DFT results

Crystal; Symmetry; Case; Functional; Remark; Result
cubic Pd2AuBi; Fm-3m, no. 225; Pb-for-Bi substitution, 1/8 substitution; HSE03; -; density of states within about 0.4 eV of the Fermi level 0.266 states/eV per atom
monoclinic SrSbO2Cl; P2_1/m, no. 11; -; SCAN+rVV10; -; hole mass (harmonic mean over directions) 1.414 m_e
Rb2CdSbH; P21/m; In substituting for Cd, 1 in 6; GGA-PBEsol; doubtful: it relaxed to a cell whose proportions differ from the given one's by over 8%; "net spin moment of the cell 1 μB; largest spin moment on one atom 0.053 μB"
hexagonal TaNb6C2N5; P-6m2, no. 187; -; HSE; -; "density of states within about 0.4 eV of the Fermi level 0.292 states/eV per atom; shear modulus (Hill average) 220.4 GPa; Young's modulus (Hill average) 541.9 GPa; elastic constant C11 619.9 GPa; elastic constant C12 203.5 GPa; elastic constant C13 127.0 GPa"
rhombohedral NiAuSn6(10-10); R-3, no. 148; 3.7-Å-thick slab; TM; -; work function 4.36 eV
orthorhombic Mg6ZnGa; Fmmm, no. 69; -; r²SCAN; -; density of states within about 0.4 eV of the Fermi level 0.360 states/eV per atom
orthorhombic FeSi2; -; Cd-for-Si substitution (site 2 of 2), doped with 6.25% cadmium; r²SCAN; -; theoretical gap between filled and empty levels 0.066 eV
monoclinic FePd4Pt4; C2/m, no. 12; -; optB86b-vdW; -; net moment 0.53 μB/atom
orthorhombic ordered In0.6Ga0.4P; Imm2, no. 44; -; TASK; -; theoretical band gap 2.02 eV
Mn5Co6Si; Immm; (001) surface, 17.8 Å film; r²SCAN; -; net moment 1.92 μB/atom
rhombohedral SrHfP2(11-20); R3m, no. 160; 5.7-Å-thick slab; HSE; -; theoretical band gap 0.64 eV
Heusler HfPd2Sn; -; -; MACE-MPA-0 (machine-learned potential); without LO-TO splitting; top optical phonon 152 cm-1
tetragonal Sr2Zn4AlSn3; P-4m2, no. 115; Y-for-Sr substitution, 1/8 substitution; r²SCAN; -; substitution energy 0.42 eV
triclinic AgGeSiP3; P1, no. 1; -; r²SCAN; -; bulk modulus 86 GPa
tetragonal CaRhSb2(101); P4/nmm, no. 129; 7.9-Å-thick slab; HSE; doubtful: it includes the strain energy of another functional's geometry; surface energy 0.52 J/m2
tetragonal MgLa2YO; P4/mmm, no. 123; neutral La monovacancy, supercell size: 30 atoms; GGA-PBEsol; -; density of states within about 0.4 eV of the Fermi level 0.878 states/eV per atom